Calculated properties

| crystal | space group | method | mean atoms-in-molecules (AIM) charge on La [e] | mean atoms-in-molecules (AIM) charge on Pd [e] | mean atoms-in-molecules (AIM) charge on O [e] |
|---|---|---|---|---|---|
| LaPdO3 | Pnma | DFT-r2SCAN | 2.17 | 1.19 | -1.12 |